DFT results

[r²SCAN] La2YAg (C2/m, monoclinic), neutral silver self-interstitial, supercell of 32 atoms: maximum host-atom displacement = 0.438 Å
[r²SCAN] (110) ScZrNi2 surface (Fm-3m, cubic), 4.5 Å thick: electronic DOS in a window of about ±0.2 eV centered on the Fermi energy = 0.832 states/eV per atom
[MEAM (force field)] (100) PdCu3 surface (I4/mmm, tetragonal), 9.2 Å thick: surface energy γ = 1.5 J m⁻²
[MVS] Ga6AlAs7 (I-4m2, tetragonal): calculated largest eigenvalue gap in the neighborhood of the Fermi level = 2.114 eV, calculated HOMO-LUMO energy gap ΔE_HL = 2.114 eV
[r²SCAN] Sr2Ir4InGe3 (C222), As substituting for Ge (4-fold site), 1 in 9: electronic DOS in a window of about ±0.4 eV centered on the Fermi energy = 0.433 states/eV per atom
[PBEsol] Ba2NdCu2NbO8 (P4/mmm), Sr substituting for Ba, 1 in 4: electronic DOS in a window of about ±0.4 eV centered on the Fermi energy = 0.491 states/eV per atom, spin polarization around the Fermi energy = 73.52 %, total spin moment per cell = 5.157 μB, maximum atom-resolved spin moment = 2.727 μB
[PBEsol+DMFT] Hf4Ir4Co4ZnIn3 (P-43m, cubic): max. long-lived d moment (PM state) = 0.615 μB, maximum equal-time d-shell moment = 1.490 μB, mass enhancement factor = 1.994
[r²SCAN] Y6RuRh5 (Cmmm): V/N = 20 Å^3/atom
[PET-OMat-S (machine-learned potential)] (001) scheelite samarium vanadate surface, 11.3 Å thick: surface energy γ = 0.6 J m⁻²
[PBEsol] akimotoite (MgSiO3) (R-3), Ir substituting for Mg, 1 in 14: ΔE_sub = 8.5 eV
[PBEsol] Au6Ag5Cu (Immm): lowest zone-center optical phonon frequency (negative if imaginary) = 55.55 cm^-1
[rVV10] ZnHg2S3 (P1) (remark: doubtful: the cell and its end members may not have kept one structure): mixing enthalpy with respect to P3221 HgS and P3221 ZnS = 27.16 meV per atom